DFT results

C₁₀H₉ClO₂ in P-1 was studied in r²SCAN+rVV10 shifted to the HSE06 gap, where its Abbe value equals 11.
Within r²SCAN+rVV10 shifted to the HSE06 gap, C24H24N10O8Zn in P-1 is found to have an Abbe value of 11.
Within r²SCAN+rVV10 shifted to the HSE06 gap, C₁₆H₁₈N₄O₄ in P-1 is found to have an Abbe value of 15.
SrCu₂O₃ in Cmmm was studied in r²SCAN shifted to the HSE06 gap, where its Abbe value equals 9.2.
C₁₂H₁₄N₂O₃ in P-1 was studied in r²SCAN+rVV10 shifted to the HSE06 gap, where its Abbe value equals 3.4.
Within r²SCAN+rVV10 shifted to the HSE06 gap, RaCl4 in C2/m is found to have an Abbe value of 14.
C₂₂H₂₄N₂NiO₈ in P-1 was studied in r²SCAN+rVV10 shifted to the HSE06 gap, where its Abbe value equals 11.
Within r²SCAN+rVV10 shifted to the HSE06 gap, C12H12B2F4N4O in P21 is found to have an Abbe value of 5.2.
Within r²SCAN+rVV10 shifted to the HSE06 gap, LiCl₅ in Cm is found to have an Abbe value of 15.
C₂₈H₂₄CoN₄O₁₀ in P-1 was studied in r²SCAN+rVV10 shifted to the HSE06 gap, where its Abbe value equals 12.
C₁₁H₁₂N₄S₂ in P-1 was studied in r²SCAN+rVV10 shifted to the HSE06 gap, where its Abbe value equals 6.2.
C36H38 in P-1 was studied in r²SCAN+rVV10 shifted to the HSE06 gap, where its Abbe value equals 10.